First-principles data

compound	symmetry	system	functional	remark	result
alpha-Al2O3	R-3c	F on O's site next to interstitial H, net spin 0 μB at charge +2 and 1 μB at charge +1, in a metastable form at charge +2	DD-r2SCAN	one charge is never the lowest (negative U); the pair isn't bound at some charges; from an extrapolated curve; such values missed their lab check	energy released on relaxing charge state +1 from the equilibrium geometry of charge state +2 to its own 4.51 eV
β-gallia	-	defect pair of a Ga vacancy and Ca on the Ga site, 4-fold O-coordinated Ga site (mean distance 1.84 Å) and 4-fold O-coordinated Ga site (mean distance 1.84 Å), total magnetic moment 4 μB for q = +2 and 3 μB for q = +1, metastable configuration for q = +1	HSE06	it has rearranged away from the named sites; one charge is never the lowest (negative U); the same atoms are lower as another defect; the spin is unsure; from an extrapolated curve; such values missed their lab check	energy released on relaxing charge state +2 from the equilibrium geometry of charge state +1 to its own 1.22 eV; HR factor, q = +2, starting at the q = +1 geometry 31
monoclinic hafnium dioxide	-	defect pair of Si on the Hf site and Si on the Hf site, spin magnetic moments of 1 and 0 μB in charge states -1 and -2, respectively	HISS	one charge is never the lowest (negative U); such values missed their lab check	energy released on relaxing charge state -1 from the equilibrium geometry of charge state -2 to its own 1.42 eV; HR factor, q = -1, starting at the q = -2 geometry 29; accepting-mode phonon energy ħΩ for charge state -1, along the -1/-2 configuration coordinate 45 meV; energy released on relaxing charge state -2 from the equilibrium geometry of charge state -1 to its own 1.28 eV; HR factor, q = -2, starting at the q = -1 geometry 27; accepting-mode phonon energy ħΩ for charge state -2, along the -1/-2 configuration coordinate 41 meV
ordered Hf$_{0.5}$Zr$_{0.5}$O$_{2}$	No. 7	C on the O site, O position, neighbour shell 2 Hf + 2 Zr averaging 2.19 Å, spin moment 0 μB at q = +2, 1 μB at q = +1, metastable at q = +2	HSE06	one charge is never the lowest (negative U); such values missed their lab check	energy released on relaxing charge state +2 from the equilibrium geometry of charge state +1 to its own 1.34 eV; HR factor, q = +2, starting at the q = +1 geometry 38; accepting-mode phonon energy ħΩ for charge state +2, along the +2/+1 configuration coordinate 30 meV; energy released on relaxing charge state +1 from the equilibrium geometry of charge state +2 to its own 1.38 eV; HR factor, q = +1, starting at the q = +2 geometry 38; accepting-mode phonon energy ħΩ for charge state +1, along the +2/+1 configuration coordinate 32 meV
zincblende gallium monophosphide	-	Sb on the Ga site, spin magnetic moments of 1 and 0 μB in charge states +1 and 0, respectively	DD-r2SCAN	such values missed their lab check	energy released on relaxing charge state +1 from the equilibrium geometry of charge state 0 to its own 0.28 eV; HR factor, q = +1, starting at the q = 0 geometry 28; accepting-mode phonon energy ħΩ for charge state +1, along the +1/0 configuration coordinate 9 meV; energy released on relaxing charge state 0 from the equilibrium geometry of charge state +1 to its own 0.22 eV; HR factor, q = 0, starting at the q = +1 geometry 17; accepting-mode phonon energy ħΩ for charge state 0, along the +1/0 configuration coordinate 12 meV
low quartz (silicon(IV) oxide)	-	defect pair of interstitial F and Hf on the Si site, total magnetic moment 0 μB for q = +1 and 1 μB for q = 0, metastable configuration at q = +1	HSE06	the same atoms are lower as another defect; from an extrapolated curve; such values missed their lab check	energy released on relaxing charge state +1 from the equilibrium geometry of charge state 0 to its own 1.78 eV
rutile tin(IV) oxide	No. 136	Os on the Sn site, total magnetic moment 0 μB for q = +2 and 1 μB for q = +1, metastable configuration at q = +1	r2SCAN	such values missed their lab check	energy released on relaxing charge state +2 from the equilibrium geometry of charge state +1 to its own 0.67 eV; HR factor, q = +2, starting at the q = +1 geometry 13; accepting-mode phonon energy ħΩ for charge state +2, along the +2/+1 configuration coordinate 41 meV; energy released on relaxing charge state +1 from the equilibrium geometry of charge state +2 to its own 0.69 eV; HR factor, q = +1, starting at the q = +2 geometry 13; accepting-mode phonon energy ħΩ for charge state +1, along the +2/+1 configuration coordinate 42 meV
diamond cubic elemental silicon	No. 227	defect pair of a substitutional Zn atom and a substitutional Sn atom, spin magnetic moments of 1 and 0 μB in charge states -1 and -2, respectively	HISS	such values missed their lab check	energy released on relaxing charge state -1 from the equilibrium geometry of charge state -2 to its own 0.16 eV; HR factor, q = -1, starting at the q = -2 geometry 6.9; accepting-mode phonon energy ħΩ for charge state -1, along the -1/-2 configuration coordinate 23 meV; energy released on relaxing charge state -2 from the equilibrium geometry of charge state -1 to its own 0.17 eV; HR factor, q = -2, starting at the q = -1 geometry 6.7; accepting-mode phonon energy ħΩ for charge state -2, along the -1/-2 configuration coordinate 25 meV